DFT results

| Formula | Case | Theory | Remark | Core-level Ru 3d5/2 binding energy (from the Fermi level, calibrated to one measured line) [eV] | Core-level Ru 3d5/2 binding-energy shift (relative to the substrate's own line) [eV] | Initial-state part of the Ru 3d5/2 shift (relative to the substrate's own line) [eV] | Final-state (screening) part of the Ru 3d5/2 shift (relative to the substrate's own line) [eV] |
|---|---|---|---|---|---|---|---|
| adsorbate-free Ru (0001) facet | surface Ru atom (bonded to 9 Ru, and to C and Ga of the adsorbate; 0.1 Å above the adsorbate-free surface's top heavy atom; one of 3 alike) beside intact adsorbed GaMe3, adsorption density 0.99 nm⁻² | r2SCAN ΔSCF on r2SCAN+rVV10 geometries | its lab check passed, but had no case like this; at best metastable, as a reacted form is lower | 279.71 | -0.29 | -0.24 | -0.05 |